Simulation summary

rutile tungsten dioxide (space group P4₂/mnm, #136) by DFT-r2SCAN → density 10.77 g/cm³, mean distance to the nearest neighbour 1.971 Å, lattice constant a 4.979 Å, lattice constant c 2.686 Å, mean distance from W to its 6 nearest neighbours 2.024 Å; vs experiment: WO2 (monoclinic, P21/c): density = 10.8 g/cm³ (298 K)
ordered TiSi₀.₅Ge₀.₅ (space group P2₁/c, #14), 2/2 SL by MACE-MPA-0 (machine-learned potential) → volume 15 Å³/atom
MnFePt₂Ni₄ (space group P4̄m2, #115), 2/2 SL by DFT-r2SCAN → density of states within about 0.4 eV of the Fermi level 0.787 states/eV per atom, spin polarisation near the Fermi level -59.25 %, largest spin moment on one atom 3.770 μB
MgAs₂ (space group I4₁22, #98) by DFT-HSE06 → shear modulus (Hill average) 20.29 GPa, Young's modulus (Hill average) 52.43 GPa, elastic constant C11 50.94 GPa, elastic constant C12 37.35 GPa, elastic constant C13 29.65 GPa, elastic constant C33 89.28 GPa
ordered Mo₀.₅W₀.₅CrNi (space group Pmma, #51), 2/2 SL by r²SCAN-L → calculated band gap 0.0 eV
Cr2Ru3Rh3Zn4 (space group Pmmm), 1 + 1 superlattice by DFT-PBEsol → energy of formation -0.1 eV/atom
NbCuNi (space group Pma2, #28), 2/2 SL by DFT-HSE06 → density of states within about 0.4 eV of the Fermi level 0.958 states/eV per atom
Hf2Zr2MnFe3 (space group P4/mmm), 4 + 4 superlattice by DFT-PBEsol → volume 15 Å³/atom
Zr₄C₃S (space group Cmmm, #65) by SevenNet-0 (machine-learned potential) → volume 14 Å³/atom
KBaSb (space group P6₃/mmc, #194) by HSEsol → volume 38 Å³/atom
SrNiS₃ (space group P6₃/mmc, #194) by DFT-PBEsol (remark: doubtful: the cell is unstable against strain in DFT) → elastic constant C11 60.36 GPa, elastic constant C12 44.09 GPa, elastic constant C13 39.85 GPa, elastic constant C33 71.58 GPa, elastic constant C44 -21.39 GPa
NbRu2Ti (space group P4/mmm) by PET-OMat-S (machine-learned potential) → volume 15 Å³/atom
Ti8VMo (space group P4/n), 2 + 2 superlattice by DFT-PBEsol → density of states within about 0.4 eV of the Fermi level 1.677 states/eV per atom
BiSbO₄ (bismuth antimonate) (space group I4₁/a, #88) by DFT-r2SCAN → energy of formation -1.4 eV/atom
TiMoS₂TeSe (space group P3m1, #156), 2/2 SL by rVV10 → energy of formation -0.8 eV/atom
ordered InTe₀.₅Se₀.₅ (space group R3m, #160) by BEEF-vdW → calculated band gap 0.0 eV